When the (0001) surface of YGa2Al (space group P-3m1) is calculated with r²SCAN, the surface energy is 0.96 J/m2.
We ran r²SCAN+D4 on LiTe(001) (space group Pmmn) and found that its surface energy is 0.10 J/m2.
When Mo3Ge2Si4(010) (space group Fmmm) is calculated with r²SCAN, the surface energy is 2.02 J/m2.
We ran r²SCAN+rVV10 on the (102) surface of As15Te2S16Br15 (space group P1) and found that its surface energy is 0.14 J/m2.
We ran r²SCAN+rVV10 on Ag2Mg7SnTe10(110) (space group P2) and found that its surface energy is 0.46 J/m2.
When alpha-Zn3V2O8(130) is calculated with r²SCAN, the surface energy is 0.69 J/m2.
We ran r²SCAN on MnFeCo2(111) (space group P4/mmm) and found that its surface energy is 2.64 J/m2.
We ran r²SCAN+rVV10 on Th2CAs(10-12) (space group P63/mmc) and found that its surface energy is 1.46 J/m2.
We ran r²SCAN+rVV10 on RbW2O6F(001) (space group C2) and found that its surface energy is 0.25 J/m2.
When Ba4SrGe3(112) (space group I4/mcm) is calculated with GGA-PBEsol, the surface energy is 0.49 J/m2.
When InBF4(001) (space group Pnma) is calculated with r²SCAN, the surface energy is 0.09 J/m2.
We ran r²SCAN on the (101) surface of Y5Rh4Ge10 (space group P4/mbm) and found that its surface energy is 1.42 J/m2.